Simulation summary

compound & case & theory & remark & ⁷¹Ga quadrupole coupling C_Q (eQV_zz/h) [MHz] & asymmetry parameter η of the electric field gradient tensor \\
\hline
am-InGaZnO$_4$ & Ga atom (neighbours O at 1.88, 1.92, 2.00 and 2.14 Å; H at 1.60 Å; nearest metal Ga at 3.06 Å; 1.6 Å from the defect) at interstitial H (charge -1; as H on metal; nearest metals Ga at 1.6 Å, Ga at 2.6 Å, In at 2.7 Å, Zn at 2.9 Å and Ga at 3.0 Å) & r2SCAN & such values missed their lab check; a learned potential made the glass; usually not the lowest form at this charge & -28.2 & 0.24 \\